Relaxed structures from a DFT study of C on Si's site next to a vacancy of Si in SiC (P63mc)

They can include metastable forms and reference structures, such as a clean host or a free molecule. Learned potentials proposed many of the starting structures, and made any amorphous part.

A periodic cell (C81Si78, charge -2, net moment 2 μB), relaxed in HSE06:
159
Lattice="-6.1558 10.6622 0 7.6948 -2.6655 -10.0772 -12.3116 -5.3311 0" pbc="T T T"
Si 0.009 -5.338 -10.052
Si -7.68 2.651 -10.063
C -6.153 -5.331 -8.194
C -3.077 -5.331 -8.189
C -7.698 -2.668 -8.189
C -4.616 -2.666 -8.19
C -1.535 -2.663 -8.185
C 1.539 -2.667 -8.191
C 4.617 -2.663 -8.187
C -9.235 -0.002 -8.189
C -6.153 0.001 -8.182
C -3.083 0 -8.182
C -0.002 0 -8.193
C 3.082 -0.003 -8.184
C -10.774 2.663 -8.189
C -7.697 2.666 -8.176
C -1.568 2.673 -8.236
C 1.534 2.665 -8.192
C -6.16 5.336 -8.169
C -3.085 5.308 -8.231
C -0.003 5.329 -8.189
C -4.629 2.679 -8.047
Si -4.614 -6.219 -7.561
Si -6.153 -3.552 -7.563
Si -3.077 -3.552 -7.563
Si -0.001 -3.558 -7.553
Si -7.683 -0.881 -7.563
Si -4.618 -0.884 -7.554
Si -1.551 -0.88 -7.563
Si 1.539 -0.889 -7.56
Si -9.226 1.777 -7.557
Si -6.117 1.799 -7.569
Si -3.134 1.802 -7.587
Si -0.024 1.785 -7.584
Si 3.076 1.778 -7.558
Si -4.622 4.397 -7.568
Si -1.556 4.433 -7.58
Si 1.538 4.443 -7.561
Si -3.079 7.089 -7.578
Si 0 7.105 -7.558
Si 4.629 -0.884 -7.545
Si -7.695 4.441 -7.547
C -9.231 -3.554 -5.664
C -6.151 -3.552 -5.672
C -3.073 -3.552 -5.671
C -10.774 -0.888 -5.664
C -7.697 -0.891 -5.665
C -1.533 -0.889 -5.663
C 1.55 -0.885 -5.664
C -12.31 1.778 -5.665
C -9.237 1.775 -5.665
C -3.06 1.763 -5.653
C -0.002 1.781 -5.677
C -10.768 4.444 -5.671
C -1.545 4.44 -5.672
C -6.154 7.116 -5.658
C -3.069 7.112 -5.676
C -7.664 -6.203 -5.639
C -4.615 -0.905 -5.639
C -6.179 1.764 -5.641
C -7.707 4.451 -5.637
C -4.619 4.476 -5.642
Si -4.618 2.668 -5.08
Si -9.216 -5.329 -5.033
Si -6.109 -5.306 -4.995
Si -7.689 -2.664 -5.043
Si -4.613 -2.693 -5.02
Si -1.536 -2.662 -5.041
Si -9.232 0 -5.039
Si -6.158 -0.002 -5.033
Si -3.075 -0.001 -5.037
Si 0.005 0.003 -5.046
Si -13.842 2.675 -5.034
Si -10.769 2.667 -5.038
Si -7.697 2.662 -5.031
Si -1.546 2.659 -5.043
Si 1.539 2.665 -5.043
Si -9.256 5.348 -5.018
Si -6.155 5.337 -5.03
Si -3.083 5.338 -5.036
Si -0.006 5.331 -5.04
Si -4.609 7.997 -5.042
C -9.185 -5.329 -3.154
C -10.766 -2.666 -3.151
C -7.688 -2.665 -3.162
C -9.232 -0.001 -3.15
C 0.018 0.002 -3.153
C -13.828 2.703 -3.16
C -10.764 2.669 -3.167
C -4.618 2.666 -3.16
C -7.687 8.001 -3.152
C -4.606 8.001 -3.151
C -4.603 -2.848 -3.109
C -12.311 0.005 -3.149
C -6.142 -0.029 -3.142
C -3.086 -0.032 -3.145
C -7.711 2.688 -3.142
C -1.537 2.662 -3.148
C -6.189 5.337 -3.141
C -3.072 5.345 -3.144
C -12.112 5.439 -3.075
C -9.385 5.432 -3.111
C -10.723 6.245 -2.551
Si -10.741 -4.444 -2.513
Si -7.615 -4.435 -2.498
Si -12.309 -1.775 -2.517
Si -9.221 -1.78 -2.514
Si -6.141 -1.83 -2.515
Si -3.086 -1.823 -2.511
Si -13.839 0.919 -2.503
Si -10.771 0.903 -2.508
Si -7.695 0.887 -2.517
Si -4.615 0.885 -2.524
Si -1.537 0.877 -2.521
Si -15.365 3.561 -2.514
Si -12.263 3.596 -2.458
Si -9.275 3.589 -2.515
Si -6.16 3.555 -2.522
Si -3.081 3.557 -2.524
Si -7.74 6.233 -2.511
Si -4.626 6.223 -2.518
Si -6.147 8.886 -2.52
C -10.584 6.326 -0.987
C -12.308 3.417 -0.68
C -14.002 6.31 -0.679
C -10.779 -4.451 -0.62
C -12.308 -1.778 -0.623
C -9.228 -1.774 -0.619
C -6.165 -1.778 -0.627
C -13.866 0.876 -0.615
C -10.754 0.876 -0.617
C -7.691 0.886 -0.624
C -4.617 0.885 -0.625
C -1.54 0.887 -0.626
C -15.389 3.547 -0.622
C -9.239 3.538 -0.631
C -3.082 3.545 -0.626
C -6.155 3.55 -0.623
C -7.69 6.215 -0.623
C -4.618 6.216 -0.624
C -9.232 8.89 -0.621
C -6.158 8.88 -0.625
Si -9.276 5.32 -0.071
Si -10.795 7.962 -0.065
Si -10.765 -2.67 -0.002
Si -12.309 0.011 -0.006
Si -9.233 -0.002 0.001
Si -6.157 -0.005 -0.005
Si -3.078 0 -0.002
Si -16.921 2.664 -0.003
Si -13.806 2.692 -0.009
Si -10.815 2.688 -0.006
Si -7.704 2.665 -0.008
Si -4.617 2.66 -0.001
Si -1.537 2.666 -0.006
Si -6.157 5.33 -0.005
Si -3.077 5.326 -0.004
Si -7.7 7.99 0
Si -6.157 10.658 -0.002

A periodic cell (C81Si78, charge -3, net moment 1 μB), relaxed in HSE06:
159
Lattice="-6.1558 10.6622 0 7.6948 -2.6655 -10.0772 -12.3116 -5.3311 0" pbc="T T T"
C -6.155 -5.332 -8.195
C -3.078 -5.332 -8.19
C -7.7 -2.669 -8.19
C -4.617 -2.667 -8.19
C -1.534 -2.664 -8.183
C 1.537 -2.669 -8.193
C 4.615 -2.665 -8.187
C -9.235 -0.001 -8.192
C -6.153 -0.001 -8.184
C -3.079 -0.007 -8.179
C -0.002 -0.001 -8.193
C 3.081 -0.004 -8.185
C -10.777 2.662 -8.189
C -7.694 2.668 -8.185
C -1.567 2.669 -8.234
C 1.535 2.664 -8.193
C -6.162 5.332 -8.179
C -3.088 5.305 -8.234
C -0.004 5.328 -8.189
C -4.617 2.666 -8.018
Si -4.613 -6.219 -7.563
Si -6.153 -3.553 -7.563
Si -3.076 -3.554 -7.566
Si -0.002 -3.568 -7.561
Si -7.682 -0.88 -7.567
Si -4.618 -0.884 -7.555
Si -1.551 -0.885 -7.561
Si 1.538 -0.892 -7.56
Si -9.219 1.783 -7.566
Si -6.116 1.8 -7.576
Si -3.13 1.793 -7.579
Si -0.023 1.785 -7.583
Si 3.076 1.777 -7.557
Si -7.69 4.438 -7.555
Si -4.628 4.39 -7.578
Si -1.559 4.431 -7.581
Si 1.539 4.444 -7.562
Si -3.082 7.085 -7.581
Si -0.001 7.105 -7.558
Si 4.628 -0.885 -7.544
C -9.231 -3.555 -5.665
C -6.152 -3.553 -5.674
C -3.073 -3.553 -5.672
C -10.774 -0.889 -5.664
C -7.698 -0.891 -5.669
C -1.531 -0.891 -5.66
C 1.55 -0.886 -5.666
C -12.311 1.777 -5.666
C -9.237 1.775 -5.669
C 0.001 1.78 -5.676
C -10.769 4.444 -5.674
C -1.546 4.439 -5.671
C -6.154 7.114 -5.66
C -3.07 7.111 -5.677
C -7.664 -6.203 -5.64
C -4.615 -0.905 -5.638
C -6.182 1.762 -5.642
C -3.052 1.756 -5.645
C -7.708 4.451 -5.638
C -4.619 4.477 -5.645
Si -4.617 2.666 -5.093
Si -9.215 -5.33 -5.026
Si -6.11 -5.306 -4.983
Si -10.769 -2.667 -5.039
Si -7.688 -2.664 -5.038
Si -4.615 -2.694 -5.02
Si -1.535 -2.665 -5.042
Si -9.231 0.001 -5.039
Si -6.16 -0.001 -5.034
Si -3.073 -0.004 -5.034
Si 0.007 0.002 -5.043
Si -13.842 2.676 -5.031
Si -10.768 2.668 -5.038
Si -7.698 2.661 -5.033
Si -1.543 2.657 -5.039
Si -9.257 5.345 -5.02
Si -6.156 5.336 -5.033
Si -3.085 5.337 -5.036
Si -0.006 5.331 -5.039
Si -4.61 7.996 -5.042
C -9.186 -5.331 -3.158
C -7.685 -2.661 -3.169
C -9.233 0 -3.151
C 0.018 0.003 -3.152
C -13.827 2.704 -3.16
C -10.764 2.669 -3.169
C -4.618 2.666 -3.165
C -7.688 8 -3.151
C -4.607 8.001 -3.151
C -4.605 -2.848 -3.112
C -10.764 -2.666 -3.149
C -12.311 0.005 -3.148
C -6.143 -0.027 -3.144
C -3.087 -0.033 -3.143
C -7.712 2.689 -3.143
C -1.536 2.662 -3.145
C -6.189 5.337 -3.142
C -3.072 5.345 -3.144
C -12.118 5.442 -3.077
C -9.385 5.431 -3.112
C -10.729 6.244 -2.554
Si -10.732 -4.445 -2.502
Si -12.305 -1.775 -2.513
Si -9.215 -1.783 -2.503
Si -6.147 -1.832 -2.515
Si -3.09 -1.825 -2.51
Si -13.837 0.923 -2.5
Si -10.77 0.906 -2.504
Si -7.697 0.887 -2.518
Si -4.617 0.885 -2.525
Si -1.538 0.875 -2.519
Si -15.362 3.567 -2.512
Si -9.277 3.588 -2.516
Si -6.16 3.554 -2.525
Si -3.081 3.557 -2.525
Si -7.742 6.232 -2.511
Si -4.626 6.224 -2.518
Si -6.147 8.886 -2.52
Si -7.625 -4.423 -2.443
Si -12.26 3.603 -2.444
C -10.582 6.329 -0.991
C -12.298 3.393 -0.68
C -13.983 6.311 -0.679
C -10.797 -4.455 -0.615
C -12.311 -1.777 -0.621
C -9.235 -1.752 -0.614
C -6.174 -1.775 -0.631
C -13.87 0.873 -0.613
C -10.751 0.874 -0.614
C -7.693 0.889 -0.625
C -4.623 0.885 -0.625
C -1.55 0.886 -0.625
C -9.24 3.536 -0.631
C -3.086 3.544 -0.626
C -15.386 3.555 -0.623
C -6.155 3.551 -0.624
C -7.694 6.214 -0.622
C -4.62 6.218 -0.625
C -9.237 8.889 -0.62
C -6.162 8.88 -0.625
Si -9.284 5.316 -0.072
Si -10.81 7.96 -0.071
Si -10.76 -2.672 -0.008
Si -7.707 -2.717 -0.009
Si -12.309 0.013 -0.008
Si -9.238 -0.003 0
Si -6.164 -0.012 -0.009
Si -3.084 -0.002 -0.003
Si -0.005 -0.001 -0.004
Si -16.914 2.674 -0.007
Si -13.798 2.701 -0.016
Si -10.822 2.679 -0.01
Si -7.706 2.665 -0.009
Si -4.619 2.659 -0.002
Si -1.538 2.666 -0.008
Si -6.158 5.332 -0.007
Si -3.078 5.326 -0.005
Si -15.333 5.357 -0.017
Si -7.704 7.99 -0.002
